Compound	Symmetry	Functional	Remark	Net moment [μB/atom]
Co₂TaAsO₆	R3̄, rhombohedral	r2SCAN+U+rVV10	the magnetic order is undecided	0.00